{"compound": "amorphous Al2O3 with 7.2 F per nm²", "system": "F atom (bonded to Mo; F-Mo 1.82 Å; one of 4 alike) of intact adsorbed MoF6, coverage 0.90 per nm²", "method": "HSE06 ΔSCF on r2SCAN+rVV10 geometries", "remark": "not checked against measurements; one small patch, and a learned potential made the glass; the surface is metastable, as it has a lower form; at best metastable, as a reacted form is lower; less sure, as electrons probably drifted into a level that the hole pulls down", "core-level F 1s binding-energy shift (relative to F bonded to Mo in gaseous MoF6) [eV]": -0.01}
{"compound": "gas-phase reaction AuMe3(PMe3) + H2O → AuMe2(OH)(PMe3) + CH4", "method": "transition-state theory on CCSD(T)//PBE0-D3(BJ)", "remark": "not checked against measurements; the barrier from the reactants' complex may be much higher", "log10 of the rate per molecule in s⁻¹ under 100 Pa of the co-reactant (200 °C)": -12.9, "log10 of the rate per molecule in s⁻¹ under 100 Pa of the co-reactant (300 °C)": -10.2, "log10 of the rate per molecule in s⁻¹ under 100 Pa of the co-reactant (400 °C)": -8.2}
{"compound": "interstitial O impurity at the asymmetric Σ75 grain boundary (3 -4 0)/(2 -11 10) of bcc W, misorientation angle 52.2°", "system": "site ranked 1 of 117 from the most stable by a learned potential, 0.66 solute atoms per nm²", "method": "RPBE", "remark": "not checked against measurements", "segregation energy from its most stable site in bulk W (negative if bound) [eV]": -3.45}
{"compound": "a-SiN:H with 20 at.% H (Si44N62H26 model)", "system": "reaction Si-N + H2O → Si-OH + H-N of one molecule with one Si-N bond, at one 1.74 Å bond picked for a low transition state, with the attacked Si bonded to 4 N, and the leaving N to 1 H and 2 Si at angles of 115° and 124° to the bond", "method": "rev-vdW-DF2 on r2SCAN+rVV10 geometries", "remark": "the same calculation in r2SCAN+rVV10 missed its lab check on reaction energies; the glass is a bond-switching model; the attacked bond doesn't fully break", "reaction energy (from the free gas and the empty glass, negative if favourable) [eV]": -0.66}
{"compound": "the aqueous equilibrium [CoCl3(H2O)3]⁻ + Cl⁻ ⇌ [CoCl4]²⁻ + 3 H2O", "method": "ωB97M-V/SMD//B3LYP-D4 with no outer waters", "remark": "this method missed its lab check; the method's mean absolute error on like measurements is 8.1 log units", "log10 of the binding constant at 25 °C": 9.3, "standard Gibbs energy of reaction at 25 °C [kJ/mol]": -53.3}
{"compound": "anatase TiO2 co-doped with 1 La and 1 P on Ti sites per 8 formula units", "system": "lowest arrangement found, stress-free", "method": "LDA", "remark": "the same calculation in r2SCAN+rVV10 missed its lab check; the rutile cell is partly reconstructed; the anatase cell is probably only metastable; the anatase cell is partly reconstructed; these methods wrongly put other TiO2 phases below rutile", "energy relative to the rutile phase [meV per formula unit]": -27.9}
{"compound": "Si(111) terminated with one H per outermost Si atom", "system": "etch step (*Si)SiH(OH)2 + HF(g) + H2O(g) → *SiH + H2O(g) + SiHF(OH)2(g) (HF breaking the last Si-Si back bond, with H2O as the proton's relay), 1.15 nm² cell", "method": "transition-state theory on RPBE//r2SCAN+rVV10", "remark": "r2SCAN+rVV10 missed its lab check on barriers; a lower path may exist", "log10 of the rate constant of crossing the barrier in s⁻¹ (from the adsorbed state, 25 °C)": -22.2, "log10 of the rate constant of crossing the barrier in s⁻¹ (from the adsorbed state, 250 °C)": -7.7, "log10 of the rate constant of crossing the barrier in s⁻¹ (from the adsorbed state, 600 °C)": 0.0}
{"compound": "non-crystalline InGaZnO4 formed by cooling at 270 kelvin per picosecond", "system": "H atom (neighbours Ga at 1.65 Å (which has 4 O), In at 2.19 Å (4 O), In at 2.28 Å (5 O); nearest O at 2.46 and 2.53 Å) at an O vacancy holding two H (charge +2; as one H on metal and a hydroxyl; the missing O was bonded to 2 In, 1 Ga and 1 Zn; nearest metals Ga at 1.7 Å, Zn at 2.2 Å, In at 2.3 Å, In at 2.3 Å and In at 3.7 Å)", "method": "r2SCAN", "remark": "such values missed their lab check, which had only other elements; a learned potential made the glass", "quadrupole coupling C_Q of ²H [MHz]": 0.053, "field-gradient asymmetry η": 0.23}
{"compound": "a shorted capacitor of wurtzite AlN (0001) between Cu(111) electrodes", "system": "8 cation planes thick, fcc Cu strained to fit the film, abrupt single-domain model, planes counted from the interface that the polarization points away from", "method": "r2SCAN+rVV10", "remark": "not checked against measurements", "density of states at the Fermi level in cation plane 7 [per eV per cation]": 0.0050, "density of states at the Fermi level in cation plane 8 [per eV per cation]": 0.018}
{"compound": "the sublimation Nb2(C6H7P)4Cl8(s) → Nb2(C6H7P)4Cl8(g) (C6H7P has SMILES Pc1ccccc1)", "system": "molecular crystal, space group Pbca, 4 formula units per primitive cell", "method": "r2SCAN-D4//rev-vdW-DF2", "remark": "the same calculation in rev-vdW-DF2 missed its lab check on differences between like compounds", "static sublimation energy (no vibrations) [kJ/mol]": 238.9, "sublimation enthalpy at 298 K (estimated as the static energy minus 2RT) [kJ/mol]": 233.9, "D4 dispersion part of the static sublimation energy [kJ/mol]": 149.8}
{"compound": "gaseous GeO2", "system": "name: germanium dioxide", "method": "PBE0-D3(BJ)//ωB97X-D3(BJ)", "remark": "not checked against measurements", "adiabatic ionization energy [eV]": 11.76, "vertical electron affinity [eV]": 1.18, "adiabatic electron affinity [eV]": 2.12, "anion vertical detachment energy [eV]": 3.07}
{"compound": "amorphous multicomponent oxide with In, Ga and Zn cations in a mole ratio of 4:2:3", "system": "O atom (neighbours Ga at 1.84 Å (which has 4 O), Zn at 1.87 Å (4 O), In at 2.09 Å (6 O)), defect-free, quenched sample 2, 1 eV broadening, energy scale calibrated to ZnO's measured peak", "method": "LAK with a full core hole on r2SCAN geometries", "remark": "such values missed their lab check; a learned potential made the glass", "onset of the O K-edge absorption (where the cross-section reaches 0.25 Mb) [eV]": 532.18, "centroid of the O K-edge absorption (over 528 to 548 eV) [eV]": 538.58, "peak energy of the O K-edge absorption (1st of 3 peaks) [eV]": 534.3, "peak energy of the O K-edge absorption (2nd of 3 peaks) [eV]": 535.8, "peak energy of the O K-edge absorption (3rd of 3 peaks) [eV]": 537.8}